## WOF$_{3}$I···AlFI$_{2}$ product complex formed by gas-phase ligand exchange between WOF$_{4}$ and AlI$_{3}$, in the singlet electronic state
ωB97X-V results
F-Al distance (additional bond between the two reactants): 1.83 Å
F-Al Mayer bond order (additional bond between the two reactants): 0.60
total Hirshfeld charge on the first reactant's atoms: -0.11 e

## Rh(CH$_{3}$)$_{4}$F$_{2}$···Al(CH$_{3}$)$_{2}$F product complex formed by gas-phase ligand exchange between Rh(CH$_{3}$)$_{3}$F$_{3}$ and Al(CH$_{3}$)$_{3}$, spin-1/2 state
ωB97X-D3(BJ) results
F-Al distance (additional bond between the two reactants): 1.78 Å
F-Al Mayer bond order (additional bond between the two reactants): 0.64
total Hirshfeld charge on the first reactant's atoms: -0.01 e
net spin population on the first reactant's atoms: 0.96